Computed values

| crystal | space group | system | functional | remark | electron affinity χ [eV] |
|---|---|---|---|---|---|
| tetragonal MnAlSi | I4mm, #107 | (001) slab, terminated by Al over Mn, from the bulk band edges | hybrid DFT (HSE06) | - | 2.1 |
| orthorhombic SrZnO2 (strontium zinc oxide) | Pnma, #62 | (102) slab, terminated by O over ZnO, Zn and O, from the bulk band edges | DFT (r2SCAN) | - | 2.8 |
| monoclinic Ca3Al2P4 | C2/c, #15 | (110) slab, terminated by Ca over P, from the bulk band edges | DFT (r2SCAN) | - | 2.0 |
| triclinic MgV4O10·4H2O | P-1, #2 | (010) slab, terminated by O over O and H, from the bulk band edges | hybrid DFT (HSE06) | - | 3.8 |
| tetragonal Ba2HfS4 | I4/mmm, #139 | (001) slab, terminated by S over Ba, from the bulk band edges | hybrid DFT (HSE06) | - | 3.3 |
| Ruddlesden–Popper NaPrTiO4 | - | (101) slab, terminated by O over Pr, from the bulk band edges | hybrid DFT (HSE06) | 4f levels left out | 1.7 |
| PaCl4 | I41/amd | (112) surface, ending in Cl over Cl and Pa, from the bulk band edges | r2SCAN+rVV10 | - | 4.9 |
| orthorhombic TlCuHfS3 | Cmcm, #63 | (010) slab, terminated by Tl over 2 S, from the bulk band edges | hybrid DFT (HSE06) | - | 2.9 |
| monoclinic Sr2VO(PO4)2 | Cc, #9 | (010) slab, terminated by 2 O over Sr and P, from the bulk band edges | r2SCAN+U | - | 4.2 |
| monoclinic Cu2CdSiSe3S | Cm, #8 | (11-2) slab, terminated by Cu over S, from the bulk band edges | hybrid DFT (HSE06) | - | 4.1 |
| monoclinic MgSn2F6 | P2_1/c, #14 | (011) slab, terminated by Sn over F, from the bulk band edges | hybrid DFT (HSE06) | - | 2.3 |
| calcium-ferrite-type CaGa2O4 | - | (100) slab, terminated by Ca over O, from the bulk band edges | DFT (r2SCAN) | - | 1.3 |
| monoclinic CaMnSi2O6 | C2/c, #15 | (010) slab, terminated by 2 O over Ca, from the bulk band edges | r2SCAN+U | - | 2.0 |
| monoclinic TmP5 (thulium pentaphosphide) | P2_1/m, #11 | (010) slab, terminated by P over P and P, from the bulk band edges | hybrid DFT (HSE06) | 4f levels left out | 4.9 |
| monoclinic Sr2BN2I | P2_1/m, #11 | (10-1) slab, terminated by 2 I over Sr, from the bulk band edges | DFT (r2SCAN) | - | 2.3 |
| tetragonal CuBe2GaSe4 | I-42m, #121 | (001) slab, terminated by a half-occupied layer of Be over 2 Se, from the bulk band edges | hybrid DFT (HSE06) | - | 2.9 |